When CuIr2Ti (P4/mmm) is calculated with r²SCAN, the permittivity at 633 nm (ε1) is 18 and the permittivity at 633 nm (ε2) is 43.